Relaxed structures from a DFT study of Cu on In's site near the interface of amorphous HfO2 on amorphous In3GaZn2O8

They can include metastable forms and reference structures, such as a clean host or a free molecule. Learned potentials proposed many of the starting structures, and made any amorphous part.

A periodic cell (CuGa10Hf40In29O160Zn20, charge +1, net moment 1 μB), relaxed in r2SCAN:
260
Lattice="11 0 0 0 11 0 0 0 26.6804" pbc="T T T"
O 7.803 0.742 0.074
O 4.344 5.7 0.348
In 1.679 9.252 0.293
O 4.981 10.974 0.545
Cu 9.878 2.066 0.629
O 3.42 8.219 0.706
Ga 0.935 4.128 0.778
O 10.575 5.438 0.959
Zn 5.079 1.849 1.093
O 8.712 0.806 1.247
O 0.332 7.857 1.155
O 7.005 5.243 1.467
Zn 6.876 7.328 1.511
O 8.819 7.297 1.549
O 7.44 9.62 1.589
In 9.564 9.388 1.738
In 1.804 1.001 1.86
O 0.507 10.327 1.866
O 0.63 2.707 1.975
O 1.96 5.104 2.05
In 4.74 9.456 1.956
In 3.639 6.484 2.13
O 3.518 2.162 2.365
In 8.901 5.235 2.369
Ga 0.702 6.5 2.421
Zn 7.112 0.343 2.493
Zn 5.897 4.087 2.485
O 6.305 2.228 2.625
O 5.349 7.589 2.793
O 2.976 10.433 2.818
O 9.155 3.216 2.868
Zn 2.988 3.768 3.316
O 2.086 7.429 3.26
O 4.568 4.992 3.5
O 5.581 10.609 3.571
O 10.481 6.007 3.697
In 1.432 9.315 3.69
Zn 4.123 0.869 3.764
O 10.148 9.155 3.853
Zn 7.756 2.467 3.96
In 10.96 3.336 4
O 0.556 1.218 4.316
O 7.87 5.601 4.272
O 8.002 0.485 4.386
In 5.747 6.528 4.687
In 9.195 7.386 4.7
In 9.916 0.035 4.797
O 1.84 3.835 4.856
O 7.23 8.059 4.972
In 6.572 9.934 5.289
O 3.458 1.315 5.459
O 7.134 2.971 5.741
O 9.831 3.706 5.705
O 3.822 6.885 5.686
O 1.814 9.268 5.735
Ga 8.103 4.61 5.877
In 1.528 1.318 6.243
In 2.579 5.249 6.222
O 6.283 5.401 6.363
O 4.73 9.69 6.383
Ga 3.325 8.452 6.505
O 9.897 8.023 6.554
O 10.72 0.054 6.657
Zn 5.452 3.575 6.848
Ga 4.194 0.393 6.891
Zn 0.4 9.158 7.078
O 7.515 10.449 7.083
In 7.529 1.501 7.247
O 5.455 1.593 7.429
O 3.781 4.212 7.509
O 8.776 5.364 7.473
O 0.997 5.6 7.467
In 10.581 4.051 7.707
O 2.676 0.339 7.894
Ga 9.139 7.111 7.927
O 0.857 2.336 7.965
O 9.115 2.389 8.158
Zn 6.391 6.048 8.155
O 2.786 8.13 8.247
In 10.363 0.629 8.635
O 7.506 7.609 8.696
O 6.333 4.06 8.795
O 0.518 9.788 8.937
Zn 1.461 6.751 8.993
In 7.023 9.71 9.028
O 10.393 7.067 9.28
Zn 2.124 1.986 9.394
Zn 5.35 1.319 9.458
In 4.31 4.485 9.546
In 2.656 9.837 9.519
O 4.965 10.382 9.544
O 7.251 1.172 9.587
O 9.042 10.06 9.699
In 8.037 3.469 9.779
O 10.073 4.298 9.833
O 5.28 6.438 9.805
O 3.97 2.483 9.92
O 2.648 5.655 10.23
Ga 10.511 8.823 10.284
O 10.414 1.22 10.58
O 1.314 7.979 10.745
O 2.317 0.485 10.755
Ga 9.821 5.962 10.8
In 7.004 7.107 10.985
In 3.753 7.204 11.101
O 6.655 9.136 11.125
In 8.477 0.583 11.213
O 1.635 2.982 11.217
O 8.011 5.304 11.166
O 9.159 7.703 11.34
Ga 5.153 10.14 11.549
In 10.59 3.058 11.634
O 3.548 9.173 11.556
O 8.451 2.71 11.741
Zn 0.775 0.409 11.885
In 3.562 1.95 11.963
O 4.049 4.1 12.109
In 2.027 4.815 12.117
O 10.814 9.715 12.091
O 5.447 0.908 12.186
O 10.866 5.272 12.203
O 5.399 6.794 12.527
In 1.342 8.354 12.806
Zn 8.052 4.245 12.903
O 8.053 10.727 13.017
In 9.135 8.834 13.119
O 10.812 1.539 13.18
O 2.606 6.611 13.199
Ga 4.985 5.137 13.264
O 2.605 1.007 13.58
O 5.205 9.877 13.654
O 6.401 4.125 13.787
O 10.705 7.53 13.896
O 1.229 3.951 13.973
Zn 5.872 8.071 13.982
O 7.725 7.727 14.072
Hf 6.372 0.433 14.211
Zn 3.387 10.383 14.344
O 9.208 4.597 14.409
Hf 10.978 5.613 14.396
Zn 9.791 0.738 14.701
Hf 1.189 2.058 14.707
O 2.249 8.785 14.688
O 4.332 5.318 15.009
O 5.208 1.945 15.073
O 8.089 0.424 15.393
Hf 3.153 7.003 15.357
O 0.496 10.959 15.384
Zn 8.293 6.734 15.566
O 10.441 2.437 15.689
O 4.909 8 15.67
Hf 5.832 3.91 15.76
O 1.496 5.937 15.842
O 2.481 2.404 16.233
O 5.863 10.774 16.17
O 10.001 5.966 16.266
O 3.128 10.737 16.296
O 7.493 2.804 16.364
Hf 9.254 3.878 16.432
O 6.972 5.454 16.382
Hf 1.375 9.747 16.662
Hf 4.356 1.225 16.837
O 7.653 7.954 17.05
Hf 5.828 8.949 17.204
Hf 7.803 0.924 17.318
O 4.686 3.421 17.345
O 2.533 7.84 17.302
O 10.821 8.301 17.371
O 0.152 4.129 17.597
Hf 0.66 6.431 17.666
O 9.5 10.69 17.653
Hf 2.033 3.331 17.922
O 8.634 4.653 18.224
O 5.957 1.28 18.306
O 9.249 2.085 18.251
Hf 9.061 8.816 18.33
Hf 7.083 6.03 18.351
O 5.319 7.388 18.421
O 4.51 9.904 18.54
O 7.246 10.039 18.522
O 1.313 10.675 18.469
O 3.382 1.894 18.675
O 2.204 5.199 18.721
O 0.905 2.139 19.12
Hf 10.501 0.566 19.222
Hf 3.607 8.145 19.348
Hf 5.257 2.998 19.429
Hf 10.066 3.684 19.425
O 6.007 4.816 19.369
O 10.688 5.885 19.509
O 8.352 7.199 19.494
O 1.492 7.726 19.738
O 10.036 9.487 19.992
Hf 5.933 10.701 20.044
Hf 2.53 0.653 20.067
O 6.842 2.409 20.497
Hf 1.537 5.789 20.643
O 4.54 1.028 20.725
O 9.838 1.943 20.707
O 8.741 4.507 20.74
O 3.633 6.588 20.659
O 2.748 9.695 20.735
O 5.129 9.042 20.929
O 0.665 0.183 20.989
O 0.52 3.993 21.016
O 4.307 3.676 21.134
Hf 9.308 6.361 21.136
Hf 0.725 9.077 21.191
O 7.368 10.66 21.398
O 2.335 1.913 21.699
O 0.113 6.992 21.889
Hf 0.353 2.139 22.042
Hf 7.509 3.474 21.963
O 8.031 7.609 22.106
Hf 4.398 5.474 22.202
O 6.419 5.176 22.39
O 2.27 5.638 22.542
Hf 4.168 2.13 22.636
Hf 3.947 9.115 22.591
Hf 8.208 9.521 22.684
O 1.99 8.568 22.829
O 10.223 9.414 22.795
O 4.257 0.015 23.129
O 8.868 5.371 23.085
O 6.224 2.333 23.264
O 8.885 2.63 23.281
O 4.836 7.326 23.283
O 4.055 4.035 23.619
O 0.655 0.676 23.68
O 0.44 3.265 23.768
Hf 7.25 6.553 23.79
Hf 1.364 6.877 23.829
O 8.621 10.936 24.238
O 7.251 8.612 24.291
Hf 9.739 4.214 24.537
Hf 7.537 1.704 24.649
O 3.251 1.826 24.553
Hf 10.53 10.296 24.662
O 10.931 5.928 24.901
O 3.812 9.176 24.857
O 6.176 0.185 25.023
O 5.78 5.743 25.031
O 2.807 6.295 25.058
Hf 1.208 1.958 25.211
O 0.578 8.533 25.245
Hf 4.133 0.1 25.271
O 8.406 6.17 25.504
O 8.158 3.391 25.601
Hf 3.96 4.26 25.608
Hf 4.478 7.333 25.594
O 10.768 0.732 26.08
Hf 7.237 9.757 26.107
O 10.767 3.271 26.174
O 9.259 9.133 26.199
O 5.395 3.075 26.324
O 2.283 3.468 26.345
Zn 6.864 4.661 26.323
O 2.317 0.272 26.449
Hf 10.015 7.093 26.36
O 6.006 8.236 26.655

A periodic cell (CuGa10Hf40In29O160Zn20), relaxed in r2SCAN:
260
Lattice="11 0 0 0 11 0 0 0 26.6804" pbc="T T T"
O 2.598 0.423 0.019
O 8.016 0.866 0.003
In 1.702 9.235 0.13
O 4.125 5.703 0.348
O 10.116 4.901 0.44
O 5.206 0.045 0.589
Cu 9.65 1.424 0.657
Ga 0.566 3.864 0.847
O 3.445 8.282 0.782
O 0.617 7.304 0.954
O 0.36 2.035 1.109
Zn 4.91 1.889 1.174
O 6.919 5.339 1.419
Zn 6.973 7.417 1.406
O 8.964 7.257 1.541
O 7.484 9.571 1.473
In 9.615 9.377 1.754
O 0.752 9.915 1.928
In 4.869 9.512 1.953
Zn 7.234 0.481 2.061
In 1.8 0.832 2.079
In 3.755 6.546 2.14
O 9.302 0.476 2.256
In 8.831 5.207 2.273
O 1.343 4.539 2.394
O 3.45 2.122 2.509
O 6.434 2.324 2.479
Zn 5.861 4.131 2.453
Ga 0.778 6.36 2.49
O 5.441 7.621 2.787
O 9.301 3.306 2.96
O 3.131 10.341 3.025
O 2.178 7.136 3.366
O 4.508 4.997 3.479
O 5.847 10.745 3.473
Zn 3.057 3.659 3.587
O 10.443 6.005 3.672
In 1.574 9.094 3.73
Zn 4.268 0.793 3.842
Zn 7.794 2.478 3.903
O 10.216 9.167 3.881
O 0.745 1.503 4.036
In 0.012 3.726 4.114
O 7.868 5.681 4.236
In 10.048 0.282 4.363
In 5.803 6.61 4.701
In 9.197 7.459 4.682
O 8.102 0.737 4.863
O 7.254 8.146 4.949
O 1.896 3.834 5.12
In 6.679 10.037 5.282
O 3.563 1.474 5.443
O 7.1 3.138 5.649
O 3.9 6.959 5.719
O 1.855 9.16 5.749
O 9.835 3.825 5.777
Ga 8.094 4.719 5.877
In 1.59 1.563 6.135
O 4.744 9.821 6.274
O 10.817 0.252 6.382
In 2.681 5.36 6.368
O 6.302 5.511 6.393
O 9.899 8.056 6.544
Ga 3.417 8.53 6.557
Ga 4.257 0.513 6.884
In 7.692 1.494 6.903
Zn 5.536 3.624 6.917
Zn 0.319 9.329 6.911
O 7.5 10.435 7.169
O 5.613 1.625 7.398
O 8.769 5.45 7.49
O 1.031 5.686 7.514
O 3.853 4.245 7.589
In 10.585 4.14 7.749
O 2.716 0.448 7.842
O 0.879 2.423 7.941
Ga 9.145 7.194 7.944
O 9.098 2.383 8.092
Zn 6.451 6.094 8.204
O 2.936 8.178 8.305
In 10.416 0.702 8.512
O 7.53 7.673 8.748
O 6.368 4.117 8.832
O 0.522 9.855 8.803
Zn 1.487 6.856 9.019
In 7.053 9.796 9.087
Zn 2.178 2.042 9.345
O 10.403 7.109 9.296
Zn 5.447 1.385 9.411
In 2.672 9.919 9.475
In 4.363 4.526 9.634
O 4.967 10.459 9.572
O 7.304 1.208 9.724
O 9.097 10.098 9.708
In 8.041 3.381 9.772
O 10.05 4.318 9.825
O 5.317 6.479 9.836
O 4.025 2.502 9.912
Ga 10.528 8.887 10.241
O 2.676 5.739 10.251
O 10.475 1.28 10.496
O 2.329 0.539 10.718
O 1.332 8.117 10.689
Ga 9.8 5.989 10.799
In 7.035 7.153 11.012
In 3.803 7.29 11.083
O 1.681 3.044 11.195
O 8.011 5.328 11.18
O 6.651 9.182 11.156
In 8.596 0.602 11.251
O 9.167 7.738 11.35
In 10.634 3.096 11.611
O 3.551 9.235 11.594
Ga 5.157 10.207 11.557
Zn 0.795 0.445 11.844
O 8.522 2.74 11.771
In 3.575 1.985 11.948
O 4.083 4.151 12.082
In 2.05 4.871 12.119
O 10.82 9.762 12.079
O 5.44 0.953 12.245
O 10.884 5.311 12.183
O 5.41 6.837 12.546
In 1.361 8.409 12.783
Zn 8.053 4.266 12.899
O 8.099 10.759 13.048
O 10.82 1.548 13.147
In 9.154 8.857 13.128
O 2.595 6.658 13.199
Ga 5.007 5.175 13.268
O 2.6 1.034 13.561
O 5.215 9.91 13.689
O 6.403 4.138 13.799
O 10.73 7.563 13.882
O 1.222 3.973 13.957
Zn 5.883 8.109 14.001
O 7.736 7.756 14.085
Hf 6.369 0.467 14.231
O 9.203 4.642 14.41
Hf 10.978 5.643 14.387
Zn 3.384 10.419 14.351
Zn 9.776 0.745 14.678
Hf 1.174 2.072 14.692
O 2.249 8.819 14.684
O 4.316 5.339 14.999
O 5.189 1.96 15.094
O 8.082 0.45 15.412
Hf 3.14 7.036 15.355
O 0.485 10.981 15.385
Zn 8.277 6.738 15.57
O 10.417 2.453 15.656
O 4.902 8.017 15.68
Hf 5.81 3.923 15.773
O 1.487 5.956 15.841
O 2.456 2.401 16.23
O 5.862 10.806 16.205
O 9.997 5.988 16.266
O 3.118 10.753 16.309
O 7.475 2.823 16.373
Hf 9.245 3.895 16.426
O 6.944 5.474 16.387
Hf 1.361 9.775 16.68
Hf 4.342 1.241 16.866
O 7.631 7.958 17.06
Hf 5.811 8.965 17.222
Hf 7.779 0.933 17.334
O 2.517 7.863 17.298
O 4.66 3.422 17.352
O 10.805 8.315 17.373
O 0.125 4.119 17.589
Hf 0.643 6.444 17.666
O 9.474 10.705 17.662
Hf 2.002 3.323 17.919
O 8.615 4.662 18.212
O 5.93 1.297 18.346
O 9.222 2.09 18.268
Hf 9.038 8.828 18.326
Hf 7.077 6.036 18.362
O 5.304 7.409 18.441
O 7.22 10.049 18.539
O 1.282 10.688 18.491
O 4.497 9.914 18.554
O 3.35 1.903 18.702
O 2.185 5.187 18.713
O 0.879 2.151 19.136
Hf 10.469 0.576 19.256
Hf 10.035 3.672 19.444
O 5.963 4.842 19.361
Hf 3.593 8.156 19.367
Hf 5.227 3.026 19.469
O 10.668 5.859 19.498
O 8.357 7.199 19.505
O 1.471 7.708 19.717
O 10.007 9.504 19.975
Hf 2.47 0.708 20.13
Hf 5.882 10.731 20.055
O 6.794 2.444 20.538
Hf 1.514 5.755 20.627
O 9.82 1.947 20.727
O 8.663 4.49 20.712
O 3.612 6.592 20.662
O 2.704 9.716 20.736
O 4.481 1.036 20.774
O 0.617 0.179 21.028
O 5.073 9.069 20.964
O 0.446 3.999 21.07
Hf 9.287 6.304 21.146
Hf 0.69 9.067 21.148
O 4.253 3.689 21.164
O 7.336 10.65 21.386
O 2.258 1.925 21.788
O 0.104 6.937 21.864
Hf 7.479 3.477 22.044
O 8.004 7.532 22.117
Hf 0.258 2.164 22.183
Hf 4.353 5.493 22.23
O 6.354 5.176 22.437
O 2.248 5.57 22.511
Hf 3.857 9.165 22.605
Hf 8.149 9.462 22.643
Hf 4.13 2.152 22.695
O 10.171 9.291 22.691
O 1.909 8.577 22.825
O 8.808 5.231 23.1
O 4.198 0.044 23.198
O 8.908 2.558 23.24
O 6.202 2.301 23.286
O 4.663 7.388 23.312
O 0.526 0.638 23.748
O 4.02 4.04 23.665
Hf 7.239 6.515 23.833
Hf 1.3 6.815 23.765
O 0.382 3.217 23.942
O 7.186 8.6 24.251
O 8.631 10.793 24.255
O 3.161 1.851 24.628
Hf 10.518 10.069 24.57
Hf 7.639 1.672 24.665
Hf 9.652 4.163 24.667
O 10.888 5.839 24.785
O 6.195 0.198 24.992
O 2.752 6.257 25.024
O 3.652 9.247 24.965
O 5.705 5.853 25.062
O 0.544 8.309 25.179
Hf 4.174 0.163 25.337
Hf 1.128 1.667 25.433
O 7.814 3.543 25.398
O 8.394 6.25 25.454
Hf 3.594 4.27 25.597
Hf 4.403 7.365 25.597
O 10.052 2.237 25.745
Hf 7.299 9.785 26.036
O 9.285 9.016 26.174
O 0.286 10.885 26.188
O 1.849 3.558 26.264
Zn 6.548 4.606 26.335
Hf 10.062 7.014 26.288
O 5.041 3.205 26.488
O 5.981 8.287 26.589

A periodic cell (CuGa10Hf40In29O160Zn20, charge -2), relaxed in r2SCAN:
260
Lattice="11 0 0 0 11 0 0 0 26.6804" pbc="T T T"
O 5.035 3.322 0.04
O 2.865 0.819 0.115
In 1.663 9.026 0.169
O 4.112 5.793 0.34
O 10.13 4.943 0.539
O 5.275 10.882 0.483
Cu 9.632 1.452 0.694
Ga 0.583 3.843 0.808
O 3.49 8.301 0.798
O 0.641 7.237 0.917
Zn 4.609 1.706 1.02
O 0.499 2.02 1.056
O 6.923 5.342 1.403
Zn 6.98 7.417 1.403
O 7.43 9.552 1.477
O 8.974 7.261 1.556
In 9.582 9.385 1.796
O 0.763 9.885 1.905
Zn 7.241 0.517 1.982
Zn 5.671 3.976 2.02
In 4.892 9.52 2.018
In 1.802 0.811 2.1
In 3.763 6.556 2.173
In 8.801 5.16 2.304
O 9.27 0.409 2.354
O 1.367 4.515 2.378
O 6.344 2.222 2.466
Ga 0.771 6.317 2.482
O 3.441 2.117 2.576
O 5.46 7.614 2.799
O 9.242 3.251 2.992
O 3.135 10.338 3.065
O 4.555 4.952 3.364
O 2.157 7.135 3.356
O 5.849 10.706 3.525
Zn 3.046 3.707 3.554
O 10.447 5.948 3.668
Zn 4.344 0.859 3.827
In 1.574 9.093 3.779
Zn 7.675 2.417 3.877
O 10.283 9.11 3.92
O 0.719 1.494 4.067
In 10.989 3.667 4.089
O 7.891 5.657 4.254
In 10.011 0.252 4.379
In 5.829 6.515 4.656
In 9.216 7.424 4.68
O 8.067 0.706 4.925
O 7.26 8.081 4.992
O 1.887 3.802 5.116
In 6.694 9.981 5.309
O 3.575 1.433 5.455
O 7.09 3.095 5.663
O 9.844 3.815 5.789
O 3.92 6.884 5.752
O 1.9 9.06 5.83
Ga 8.096 4.664 5.866
In 1.592 1.577 6.111
O 10.832 0.214 6.406
In 2.677 5.297 6.373
O 6.289 5.441 6.376
O 4.77 9.752 6.36
O 9.909 8.018 6.557
Ga 3.467 8.443 6.62
Ga 4.259 0.465 6.869
In 7.689 1.452 6.911
Zn 5.522 3.566 6.891
Zn 0.315 9.3 6.901
O 7.517 10.386 7.21
O 5.611 1.568 7.42
O 8.729 5.42 7.507
O 1.023 5.648 7.518
O 3.839 4.165 7.597
O 2.716 0.456 7.838
In 10.563 4.106 7.756
O 0.874 2.407 7.943
Ga 9.126 7.172 7.94
O 9.091 2.342 8.114
Zn 6.532 6.014 8.169
O 3.047 8.123 8.448
In 10.425 0.666 8.511
O 6.38 4.035 8.83
O 7.531 7.644 8.77
O 0.544 9.798 8.825
Zn 1.407 6.772 9.037
In 7.061 9.764 9.112
O 10.372 7.067 9.3
Zn 5.446 1.335 9.413
Zn 2.163 2.076 9.356
In 2.658 9.999 9.42
In 4.396 4.459 9.627
O 4.923 10.417 9.607
O 9.116 10.058 9.735
O 7.298 1.141 9.763
In 8.046 3.324 9.788
O 10.044 4.284 9.837
O 5.378 6.396 9.762
O 4.029 2.452 9.93
O 2.711 5.694 10.213
Ga 10.53 8.836 10.26
O 10.486 1.26 10.496
In 3.804 7.422 10.614
O 2.316 0.542 10.735
O 1.295 7.976 10.713
Ga 9.785 5.954 10.808
In 7.015 7.11 11.038
O 6.599 9.131 11.148
O 1.68 3.045 11.179
O 7.999 5.291 11.19
In 8.624 0.566 11.266
O 9.153 7.702 11.361
In 10.645 3.077 11.64
O 3.495 9.173 11.606
Ga 5.112 10.163 11.581
O 8.531 2.703 11.792
Zn 0.785 0.401 11.85
In 3.566 1.964 11.963
O 4.074 4.11 12.084
In 2.067 4.88 12.081
O 10.84 9.71 12.075
O 10.888 5.289 12.177
O 5.424 0.915 12.256
O 5.282 6.837 12.465
In 1.393 8.357 12.78
Zn 8.093 4.252 12.913
O 8.085 10.698 13.04
In 9.152 8.812 13.139
O 10.806 1.497 13.151
Ga 5.008 5.178 13.22
O 2.271 6.498 13.435
O 2.595 0.993 13.564
O 5.197 9.868 13.672
O 6.412 4.151 13.758
O 1.213 3.897 13.927
O 10.708 7.576 13.928
O 7.688 7.682 14.025
Zn 5.826 8.042 13.95
Hf 6.363 0.423 14.215
O 9.27 4.632 14.391
Hf 0.078 5.652 14.383
Zn 3.381 10.383 14.361
Zn 9.777 0.7 14.693
Hf 1.173 2.037 14.689
O 2.266 8.78 14.695
O 4.331 5.317 14.968
O 5.202 1.939 15.062
O 8.075 0.404 15.402
Hf 3.114 6.967 15.379
O 0.475 10.928 15.378
Zn 8.303 6.713 15.526
O 10.417 2.405 15.665
Hf 5.827 3.902 15.731
O 4.886 7.977 15.657
O 1.518 5.836 15.937
O 2.461 2.399 16.215
O 5.837 10.773 16.174
O 7.497 2.8 16.326
O 6.964 5.45 16.344
O 10.023 5.977 16.254
O 3.103 10.753 16.305
Hf 9.266 3.885 16.396
Hf 1.364 9.73 16.668
Hf 4.346 1.236 16.843
O 7.632 7.934 17.023
Hf 5.8 8.929 17.187
Hf 7.783 0.916 17.321
O 4.692 3.396 17.316
O 2.504 7.836 17.297
O 10.795 8.295 17.371
O 0.106 4.083 17.598
Hf 0.627 6.425 17.697
O 9.467 10.671 17.656
Hf 1.984 3.305 17.909
O 8.605 4.632 18.183
O 5.939 1.274 18.321
O 9.209 2.053 18.258
Hf 7.075 6.007 18.324
Hf 9.024 8.796 18.321
O 5.294 7.375 18.405
O 4.486 9.879 18.523
O 7.21 10.014 18.508
O 1.285 10.632 18.476
O 3.357 1.893 18.676
O 2.185 5.157 18.72
O 0.884 2.085 19.09
Hf 10.47 0.537 19.245
O 5.949 4.826 19.318
Hf 10.015 3.639 19.433
Hf 3.589 8.117 19.354
Hf 5.232 3.007 19.455
O 10.643 5.847 19.489
O 8.329 7.168 19.482
O 1.458 7.67 19.702
O 9.986 9.457 19.984
Hf 5.878 10.682 20.03
Hf 2.481 0.66 20.085
O 6.802 2.465 20.521
Hf 1.499 5.717 20.628
O 4.497 1.007 20.729
O 9.831 1.902 20.694
O 8.661 4.463 20.699
O 3.608 6.58 20.674
O 2.706 9.666 20.714
O 5.072 9.022 20.916
O 0.631 0.124 20.999
O 0.465 3.962 20.981
O 4.254 3.679 21.149
Hf 9.259 6.285 21.15
Hf 0.693 9.027 21.151
O 7.33 10.635 21.358
O 2.274 1.882 21.717
O 0.08 6.901 21.859
Hf 7.461 3.488 22.053
O 8.005 7.559 22.087
Hf 0.281 2.11 22.153
Hf 4.335 5.466 22.25
O 6.338 5.193 22.392
O 2.229 5.537 22.502
Hf 3.857 9.106 22.569
Hf 8.187 9.484 22.632
Hf 4.133 2.118 22.663
O 10.22 9.29 22.728
O 1.915 8.507 22.805
O 8.766 5.262 23.079
O 4.172 10.978 23.129
O 8.915 2.542 23.189
O 6.189 2.293 23.251
O 4.747 7.384 23.298
O 0.438 0.701 23.731
O 4.026 4.002 23.666
O 0.481 3.289 23.764
Hf 7.192 6.558 23.795
Hf 1.255 6.761 23.778
O 7.217 8.641 24.213
O 8.657 10.823 24.22
O 3.156 1.788 24.515
Hf 9.744 4.034 24.567
Hf 10.54 10.082 24.595
Hf 7.619 1.63 24.657
O 10.844 5.778 24.812
O 6.141 0.179 24.876
O 5.651 5.782 25.021
O 2.765 6.273 24.98
O 3.593 9.211 24.962
O 0.465 8.23 25.147
Hf 4.154 0.105 25.288
O 7.847 3.51 25.337
Hf 1.204 1.729 25.439
O 8.291 6.321 25.475
Hf 3.676 4.343 25.613
Hf 4.422 7.383 25.618
O 10.207 2.366 25.71
O 0.751 10.761 26.024
Hf 7.263 9.835 26.053
O 1.892 3.662 26.19
O 9.317 9.098 26.211
Zn 6.784 4.762 26.256
Hf 10.006 6.98 26.3
O 6.039 8.203 26.513
O 7.95 0.809 26.6
